DFT results

ωB97X-D3(BJ) run on gas-phase conversion of AlH(CH3)2 to AlH(CH3)(PH2) via protonolysis by PH3 with release of CH4 finished: interatomic distance R(Al-P) of the newly created bond in the first product = 2.31 Å, first-product Mayer bond order for the newly created Al–P bond = 1.07, Hirshfeld partial charge on the Al atom of the first product = 0.48 e, length of the new hydrogen–carbon bond in the second reaction product = 1.10 Å, Mayer bond order of the new H-C bond in the second product = 1.00